1. trigonal AlInMgS4 in P3m1: r2SCAN+rVV10 formation enthalpy -1.18 eV atom⁻¹
2. Co5Os3 in Cmmm: r2SCAN mean atomic volume 12.0 Å^3/atom
3. monoclinic Zr5BaO11 in P21/c: r2SCANh theoretical smallest valence-to-conduction band separation at the same k-point 5.71 eV, theoretical band gap with SOC 5.70 eV, density 5.12 g/cm^3, formation energy ΔE_cp relative to the most competing phases 88 meV/atom
4. anti-Th3P4-type Bi3La4: r2SCAN+rVV10 mean linear thermal expansion coefficient at 300 K within the full quasi-harmonic approximation (r2SCAN) 10.9 10⁻⁶/K, dispersion-corrected r²SCAN fraction of the positive part of CTE(300 K) compensated by modes with γ_i < 0 0.00 %, high-temperature limit of αK_T from r²SCAN with a van der Waals correction 1.56 MPa/K